| crystal | symmetry | method | mean atomic volume [Å3/atom] |
|---|---|---|---|
| CaCe(BO<sub>3</sub>)<sub>2</sub> | R-3, no. 148 | r²SCAN | 12.3 |
| Cu<sub>4</sub>Au<sub>5</sub> | I4/mmm, no. 139 | r²SCAN | 15.0 |
| SrRu2GeP | I4mm | r²SCAN | 18.4 |
| CsKTl2I4 | P2/m | r2SCAN+rVV10 | 46.0 |
| CuInGa<sub>5</sub> | P4/mmm, no. 123 | r²SCAN | 18.5 |
| Na<sub>2</sub>InNp<sub>3</sub>Te<sub>6</sub> | C2/m, no. 12 | r2SCAN+rVV10 | 33.6 |
| SrZn<sub>2</sub>Sn<sub>2</sub> | I4/mmm, no. 139 | r²SCAN | 24.2 |
| SrCrFeP<sub>2</sub> | I-4m2, no. 119 | r²SCAN | 18.7 |